Simulation summary

Pt₃TeSe₅ (P3m1) | rVV10 | cell volume per atom: 22.5 Å^3/atom